[r2SCAN on HSE06 geometries] MgO (magnesium oxide), Li at the Mg position paired with Na at the Mg position, charge 0, spin 1, about C2v symmetry, nucleus: Mg with 6 O at 2.02 to 2.14 Å, 2.14 Å from the atom with the most spin, mean of 2 alike (remark: HSE06, which gave the structure, may spread the hole too far; the isotropic part lacks core polarization): ²⁵Mg Fermi contact term a_iso = 2.01 MHz, anisotropic ²⁵Mg hyperfine coupling constant b (A∥ = a + 2b) = -0.27 MHz
[hybrid DFT (HSE06)] C [Fd-3m], B on C's site next to Mg on C's site, charge +1, spin 1, about C3v symmetry, nucleus: Mg with 1 B at 1.87 Å and 11 C at 1.92 to 2.57 Å, part of the defect, 1.92 Å from the atom with the most spin (remark: the isotropic part lacks core polarization): ²⁵Mg Fermi contact term a_iso = 20.2 MHz, anisotropic ²⁵Mg hyperfine coupling constant b (A∥ = a + 2b) = 2.51 MHz
[r2SCAN on HSE06 geometries] alpha-Al2O3 [R-3c, No. 167], C at the Al position paired with Mg at the Al position, charge +1, spin 1/2, about C1 symmetry, nucleus: Mg with 6 O at 1.94 to 2.27 Å, part of the defect, 1.96 Å from the atom with the most spin (remark: the isotropic part lacks core polarization): ²⁵Mg Fermi contact term a_iso = 2.78 MHz, anisotropic ²⁵Mg hyperfine coupling constant b (A∥ = a + 2b) = -0.28 MHz